## magnesium metasilicate [C2/m], +2% biaxial strain in the (001) plane
DFT (PBEsol) results
remark: doubtful
hole mass (harmonic mean over directions): 4.227 m_e

## In4 S3 Se1 [P1], +0.75% biaxial strain in the (001) plane
r2SCAN+D3(BJ) results
hole mass (harmonic mean over directions): 0.395 m_e
energy relative to the unstrained cell: 0.442 meV/atom
mean in-plane stress, positive in tension: 0.450 GPa

## Ga1 In1 N6 Sc4 [C2/m]
DFT (PBE) results
hole mass (harmonic mean over directions): 0.551 m_e

## Bi3 Ge1 S7 Sb1 [P3m1]
DFT (PBE) results
hole mass (harmonic mean over directions): 0.416 m_e